Computed values

Q: What does r2SCAN+rVV10 give for BaCuTe2Se4 in I-42m?
A: The states at the Fermi level per eV per atom of its element (Ba 5d) is 0.065, the states at the Fermi level per eV per atom of its element (Cu 3d) is 0.34, the states at the Fermi level per eV per atom of its element (Te 5s) is 0.060, the states at the Fermi level per eV per atom of its element (Te 5p) is 0.53 and the states at the Fermi level per eV per atom of its element (Se 4p) is 0.40.

Q: What does r2SCAN give for CaTiWO$_6$ in P$\bar{3}$1c, trigonal?
A: The nearest neighbours (W–O) is 1.92 Å, the nearest neighbours (Ti–O) is 1.96 Å and the nearest neighbours (Ca–O) is 2.39 Å.